the reaction Rh(CH3C(O)CHC(CH2)O)* → Rh* + CH3C(O)CHC(CH2)O* on Rh(111) by rev-vdW-DF2 → rhodium-oxygen distance in the activated complex (bond being broken) 2.38 Å, rigid-slab imaginary frequency at the first-order saddle point, given as a positive number 40 1/cm, transition-state net Bader charge of the adsorbate -0.53 e, zero-point energy contribution to the forward activation barrier -0.01 eV